According to r2SCAN meta-GGA, monoclinic FeMn₄C₂ [C2, #5] has a closest Mn–C contact distance of 2.00 Å and a closest Fe–C contact distance of 2.02 Å. According to r2SCAN+U, monoclinic Ce₂Cs₅F₁₂ [C2/m, #12] has a magnetic moment per atom of 0.05 Bohr magnetons per atom. At the r2SCAN meta-GGA level, orthorhombic Cu₄YLa [Immm, #71] shows a plasma frequency of 4.41 eV, a root mean square (RMS) electron velocity on the Fermi surface of 5.09 ×10⁵ m/s, a ρλ of 13.9 ×10⁻¹⁶ Ω m², a lowest plasma frequency ωp of 3.26 eV, a max. plasma freq. of 5.07 eV and a ρλ product along the best axis of 11.2 ×10⁻¹⁶ Ω m². At the r2SCAN meta-GGA level, monoclinic TiZr₂N₂ [C2/m, #12] shows a partial DOS of Zr 4d states at EF per eV and Zr atom of 0.46, a partial DOS of Ti 3d states at EF per eV and Ti atom of 0.63 and a partial DOS of N 2p states at EF per eV and N atom of 0.062. At the r2SCAN shifted to the HSE06 gap + spin-orbit coupling level, BaPbI4 [C2/m] shows an index of refraction at 589 nm approximately perpendicular to the bc-plane of 2.29, a RI at 589 nm (8° from the c axis) of 2.35 and a refractive index at 589 nm for light polarized along b of 2.42. According to r2SCAN+U+rVV10, monoclinic CuRbAsCl₆ [C2, #5] has an energy above the convex hull of 84 meV/atom and a crystallographic density Dx of 2.84 g/cm3. At the r2SCAN+rVV10 level, Sr2InSnN [P21/m] shows an Im ε_inter at ħω = 3 eV of 11 and an Im ε_inter at ħω = 5 eV of 5.0. At the r2SCAN meta-GGA level, orthorhombic Sn₂Ni₃Ca₂ [Pmma, #51] shows a number of 3d electrons per nickel atom in filled states of 9.0, a band center ε_3d − EF of occupied Ni states of -1.63 eV, a number of 5s electrons per tin atom in filled states of 1.6, a band center ε_5s − EF of occupied Sn states of -7.85 eV, a number of 5p electrons per tin atom in filled states of 3.6 and a band center ε_5p − EF of occupied Sn states of -2.71 eV. According to r2SCAN+U+rVV10, triclinic VSn₂TlCl₈ [P-1, #2] has a size of the spin moment per vanadium atom with spin-orbit interaction included of 1.74 Bohr magnetons and a total spin moment (SOC included) of 2.00 μB per formula unit. According to r2SCAN meta-GGA, Mg2ZrAg [P4/mmm] has a normalized volume derivative of the magnetic moment, (V/M)(dM/dV) of 1.42 and a bulk modulus of 69.1 GPa. According to r2SCAN+U, monoclinic TiCr₄La₄BaO₁₅ [C2/c, #15] has a ΔE to next VB (same spin) of 0.00 eV. At the r2SCAN+rVV10 level, C19H15BrN2O [P-1] shows a number of 2p electrons per carbon atom in filled states of 2.7, a C 2p-band center vs. VBM (occupied states) of -5.46 eV, a number of 1s electrons per hydrogen atom in filled states of 0.6, a H 1s-band center vs. VBM (occupied states) of -6.66 eV, a number of 2p electrons per oxygen atom in filled states of 4.6 and an O 2p-band center vs. VBM (occupied states) of -5.55 eV.